Computed values

Calculations on ordered HgSe0.625Te0.375 (P3m1) with HSE06 hybrid DFT yield a theoretical energy band gap of 0.0 eV.
Calculations on Heusler FeCo2Ge (Fm-3m) (+1.6% uniaxial strain along [111]) with MS0 yield a theoretical energy band gap of 0.0 eV.
With GGA-PBEsol, we obtain for FeSi2 (P4/mmm) (-2.4% biaxial strain in the (001) plane, other dimensions held) a theoretical energy band gap of 0.0 eV. In the lab, unstrained FeSi2 (β, orthorhombic, Cmce) shows a band gap of 0.87 eV (298 K, direct).
With CAM-B3LYP, we obtain for Ag2Al2Se2TeS (P1) (at 2 GPa) a theoretical energy band gap of 5.1 eV.
Calculations on CaBr2Cl2 (P-1) with HSE06 hybrid DFT yield a theoretical energy band gap of 3.6 eV.
With DFT-LDA, we obtain for InGa2AlN2As2 (Pm) (at 2 GPa) a theoretical energy band gap of 0.0 eV.
With LDA+U, we obtain for MgCd2S3 (P-3m1) a theoretical energy band gap of 0.7 eV.
Calculations on HgSe (R3m) (on the lattice of CdSe) with HSE06 hybrid DFT yield a theoretical energy band gap of 0.0 eV. As measured, unstrained HgSe (F-43m) has a band gap of 0.0 eV (zero-gap material).
With HSE06 hybrid DFT, we obtain for ordered Ba2.5Sr0.5Zn (I4/mmm) a theoretical energy band gap of 0.0 eV.
With DD-PBE0+SOC, we obtain for PbTiO3 (P21/m) (-3% biaxial strain in the (100) plane) a theoretical energy band gap of 4.1 eV.
With DD-r2SCANH, we obtain for Cd6S4TeSe (Cm) a theoretical energy band gap of 2.3 eV.
With HSE06 hybrid DFT, we obtain for cassiterite (SnO2) (-1% biaxial strain in the (100) plane) a theoretical energy band gap of 2.9 eV. As measured, unstrained SnO2 (tetragonal, P42/mnm) has a band gap of 3.6 eV.
Calculations on LiCuGa2Se4 (I-42m) (+0.5% uniaxial strain along [100]) with HSE06 hybrid DFT yield a theoretical energy band gap of 1.6 eV.
With rMS-RPBEl, we obtain for HfNbC2 (P-6m2) a theoretical energy band gap of 0.0 eV.
With GGA-PBEsol, we obtain for ordered Zn0.8Hg0.2Te (R3m) (on the lattice of Cd4HgTe5) a theoretical energy band gap of 0.0 eV.
Calculations on ordered Cd0.5Zn0.5SnAs2 (I-4) (at 4.5 GPa) with r2SCAN meta-GGA yield a theoretical energy band gap of 0.4 eV.